| Compound | Symmetry | System | Method | Result |
|---|---|---|---|---|
| Cs4TlPb2BiO6 | P21 | - | DFT-HSE06 | average volume per atom 27.9 A^3/atom |
| TlNbI6 | R3 | (0001) surface | r²SCAN+rVV10 | surface energy 0.12 J/m2 |
| Gd3ScO6 | Cmc21 | (110) surface | DFT-r2SCAN | surface energy 0.97 J/m2 |
| NaLaFe6Pd2Sb24 | R-3 | - | DFT-PBEsol | bulk modulus B0 96 GPa |